At the r2SCAN+rVV10 level, the reaction Al(iBu)3 → Al(iBu)2* + iBu* (Al(iBu)3 = triisobutylaluminium) on clean Mo(110) surface (1.54 nm² cell) shows a Bader charge of the reacting Mo atom at the transition state of 0.08 e, a Bader charge of the reacting Al atom at the transition state of 1.86 e and a Bader charge of the reacting C atom at the transition state of -0.49 e.